a-InGaZnO4 at a low density of 5.24 g/cm³, O atom (bonded to 3 In and 1 Zn; 2.65 Å from the defect) at an O vacancy (charge +2; the missing O was bonded to 2 In and 2 Zn; nearest metals Zn at 2.3 Å, Zn at 3.1 Å, In at 3.1 Å and In at 3.2 Å) by LAK on r2SCAN geometries (remark: such values missed their lab check; a learned potential made the glass; the sign means little, as η is near 1) -> ¹⁷O quadrupole coupling constant (C_Q) 1.85 MHz